Calculated properties

crystal & space group & system & method & calculated band gap including spin-orbit coupling [eV] & smallest direct gap among the calculated k-points [eV] & calculated bowing parameter b of the energy gap [eV] \\
\hline
HfSSe & P-3m1 & random alloy & HSE06 & 1.43 & 2.48 & 0.19 \\